PuRb2I4Cl2 (C2/m) | r²SCAN+U | electrons per atom (filled shells, Rb 4p) 6.0 | band centre from the valence band top (filled shells, Rb 4p) -10.07 eV | electrons per atom (filled shells, Pu 6d) 2.4 | electrons per atom (filled shells, Pu 5f) 5.0 | band centre from the valence band top (filled shells, Pu 5f) -2.03 eV | electrons per atom (filled shells, I 5p) 5.3
ScY3La3Se8 (R-3m) | r²SCAN+rVV10 | electrons per atom (filled shells, Se 4p) 4.6 | band centre from the Fermi level (filled shells, Se 4p) -4.49 eV